DFT results

[DFT-PBEsol] AuSnSb (F-43m): unit cell dimension a = 6.733 Å, density = 9.519 g cm⁻³, mean distance to the closest neighbouring atom = 2.916 Å, average distance from Au to its 8 nearest neighbors = 2.916 Å